Computed values

Task: estimate the DFT-r2SCAN result for the 99Ru Mössbauer resonance in MgRuGe (P4/nmm).
Answer: δ_IS (Ru, rel. to Ru metal) -0.44 mm/s, ruthenium nuclear quadrupole coupling e²Qq 0.45 mm/s, EFG V_zz (Ru) 5.80 ×10²¹ V/m² and η of the EFG at Ru 0.00

Q: What does r2SCAN+rVV10 give for the 99Ru Mössbauer resonance in Y3Sc3RuBi2 (P-62m)?
A: The δ_IS (Ru, rel. to Ru metal) is 0.25 mm/s, the ruthenium nuclear quadrupole coupling e²Qq is 0.53 mm/s, the EFG V_zz (Ru) is 6.81 ×10²¹ V/m² and the η of the EFG at Ru is 0.00.

Task: estimate the DFT-r2SCAN result for the 99Ru Mössbauer resonance in Nb4RuPt3 (Pmmm).
Answer: δ_IS (Ru, rel. to Ru metal) -0.10 mm/s, ruthenium nuclear quadrupole coupling e²Qq 0.07 mm/s, EFG V_zz (Ru) 0.84 ×10²¹ V/m² and η of the EFG at Ru 0.54

Task: estimate the DFT-r2SCAN result for the 99Ru Mössbauer spectrum of Ni2RuPdAl4 (R-3m).
Answer: δ_IS (Ru, rel. to Ru metal) -0.30 mm/s, ruthenium nuclear quadrupole coupling e²Qq -0.24 mm/s, EFG V_zz (Ru) -3.11 ×10²¹ V/m² and η of the EFG at Ru 0.00

Q: What does DFT-r2SCAN give for the 99Ru Mössbauer resonance in LaRu2B6 (Immm)?
A: The δ_IS (Ru, rel. to Ru metal) is -0.24 mm/s, the ruthenium nuclear quadrupole coupling e²Qq is -0.30 mm/s, the EFG V_zz (Ru) is -3.88 ×10²¹ V/m² and the η of the EFG at Ru is 0.89.

Q: What does r2SCAN+rVV10 give for the 99Ru Mössbauer resonance in InRuF6 (C2/m)?
A: The δ_IS (Ru, rel. to Ru metal) is -0.74 mm/s, the ruthenium nuclear quadrupole coupling e²Qq is -1.27 mm/s, the EFG V_zz (Ru) is -16.4 ×10²¹ V/m² and the η of the EFG at Ru is 0.18.

Q: What does DFT-r2SCAN give for the 99Ru Mössbauer resonance in Y3Mg7Ru (P63/mmc)?
A: The δ_IS (Ru, rel. to Ru metal) is 0.26 mm/s, the ruthenium nuclear quadrupole coupling e²Qq is -1.02 mm/s, the EFG V_zz (Ru) is -13.1 ×10²¹ V/m² and the η of the EFG at Ru is 0.00.

Q: What does r2SCAN+rVV10 give for the 99Ru Mössbauer resonance in Ru2Re(NH3)10Cl10 (C2/m)?
A: The δ_IS (Ru, rel. to Ru metal) is -0.45 mm/s, the ruthenium nuclear quadrupole coupling e²Qq is -1.75 mm/s, the EFG V_zz (Ru) is -22.6 ×10²¹ V/m² and the η of the EFG at Ru is 0.34.

Task: estimate the DFT-r2SCAN result for the 99Ru Mössbauer spectrum of V4Cr3Ru2 (P-3m1).
Answer: δ_IS (Ru, rel. to Ru metal) 0.23 mm/s, ruthenium nuclear quadrupole coupling e²Qq 0.00 mm/s, EFG V_zz (Ru) -0.028 ×10²¹ V/m² and η of the EFG at Ru 0.00

Q: What does DFT-r2SCAN give for the 99Ru Mössbauer spectrum of SrLa2YRu (P4/mmm)?
A: The δ_IS (Ru, rel. to Ru metal) is 0.30 mm/s, the ruthenium nuclear quadrupole coupling e²Qq is -0.31 mm/s, the EFG V_zz (Ru) is -3.97 ×10²¹ V/m² and the η of the EFG at Ru is 0.00.

Task: estimate the r2SCAN+rVV10 result for the 99Ru Mössbauer resonance in CsRu(NH3)6(ClO4)2Cl2 (R-3).
Answer: δ_IS (Ru, rel. to Ru metal) -0.39 mm/s, ruthenium nuclear quadrupole coupling e²Qq 1.78 mm/s, EFG V_zz (Ru) 23.0 ×10²¹ V/m² and η of the EFG at Ru 0.00

Task: estimate the DFT-r2SCAN result for the 99Ru Mössbauer resonance in LaRuRhP2 (I-4m2).
Answer: δ_IS (Ru, rel. to Ru metal) -0.40 mm/s and ruthenium nuclear quadrupole coupling e²Qq 0.00 mm/s

Q: What does DFT-r2SCAN give for the 99Ru Mössbauer resonance in ScNiRuZn (F-43m)?
A: The δ_IS (Ru, rel. to Ru metal) is -0.39 mm/s and the ruthenium nuclear quadrupole coupling e²Qq is 0.00 mm/s.

Q: What does DFT-r2SCAN give for the 99Ru Mössbauer resonance in LaY2Ru (Pnma)?
A: The δ_IS (Ru, rel. to Ru metal) is 0.09 mm/s, the ruthenium nuclear quadrupole coupling e²Qq is 0.92 mm/s, the EFG V_zz (Ru) is 11.8 ×10²¹ V/m² and the η of the EFG at Ru is 0.05.

Q: What does DFT-r2SCAN give for the 99Ru Mössbauer spectrum of La2YRu (Cmcm)?
A: The δ_IS (Ru, rel. to Ru metal) is 0.20 mm/s, the ruthenium nuclear quadrupole coupling e²Qq is -0.35 mm/s, the EFG V_zz (Ru) is -4.52 ×10²¹ V/m² and the η of the EFG at Ru is 0.54.

Q: What does DFT-r2SCAN give for the 99Ru Mössbauer resonance in Ti6Ni5Ru (C2/m)?
A: The δ_IS (Ru, rel. to Ru metal) is 0.20 mm/s, the ruthenium nuclear quadrupole coupling e²Qq is -0.31 mm/s, the EFG V_zz (Ru) is -4.05 ×10²¹ V/m² and the η of the EFG at Ru is 0.12.

Task: estimate the DFT-r2SCAN result for the 99Ru Mössbauer resonance in MgRuRhSi (F-43m).
Answer: δ_IS (Ru, rel. to Ru metal) -0.54 mm/s and ruthenium nuclear quadrupole coupling e²Qq 0.00 mm/s

Task: estimate the DFT-r2SCAN result for the 99Ru Mössbauer resonance in Ru2WGa (Fm-3m).
Answer: δ_IS (Ru, rel. to Ru metal) -0.37 mm/s and ruthenium nuclear quadrupole coupling e²Qq 0.00 mm/s

Q: What does DFT-r2SCAN give for the 99Ru Mössbauer resonance in RuPd2Pt9 (P4/mmm)?
A: The δ_IS (Ru, rel. to Ru metal) is -0.39 mm/s, the ruthenium nuclear quadrupole coupling e²Qq is 0.09 mm/s, the EFG V_zz (Ru) is 1.19 ×10²¹ V/m² and the η of the EFG at Ru is 0.15.

Task: estimate the DFT-r2SCAN result for the 99Ru Mössbauer spectrum of V2Ru3Ir3 (P-6m2).
Answer: δ_IS (Ru, rel. to Ru metal) 0.00 mm/s, ruthenium nuclear quadrupole coupling e²Qq -0.21 mm/s, EFG V_zz (Ru) -2.77 ×10²¹ V/m² and η of the EFG at Ru 0.20

Task: estimate the DFT-r2SCAN result for the 99Ru Mössbauer resonance in Lu6RuO12 (R-3).
Answer: δ_IS (Ru, rel. to Ru metal) 0.18 mm/s, ruthenium nuclear quadrupole coupling e²Qq 0.12 mm/s, EFG V_zz (Ru) 1.56 ×10²¹ V/m² and η of the EFG at Ru 0.00

Q: What does DFT-r2SCAN give for the 99Ru Mössbauer resonance in Mg2RuRhAs2 (Ibam)?
A: The δ_IS (Ru, rel. to Ru metal) is -0.55 mm/s, the ruthenium nuclear quadrupole coupling e²Qq is -0.26 mm/s, the EFG V_zz (Ru) is -3.34 ×10²¹ V/m² and the η of the EFG at Ru is 0.12.

Q: What does DFT-r2SCAN give for the 99Ru Mössbauer resonance in Ru3Se8 (R-3)?
A: The δ_IS (Ru, rel. to Ru metal) is -0.52 mm/s.

Q: What does DFT-r2SCAN give for the 99Ru Mössbauer spectrum of Ru2RhPt6 (C2/m)?
A: The δ_IS (Ru, rel. to Ru metal) is -0.21 mm/s, the ruthenium nuclear quadrupole coupling e²Qq is 0.10 mm/s, the EFG V_zz (Ru) is 1.28 ×10²¹ V/m² and the η of the EFG at Ru is 0.67.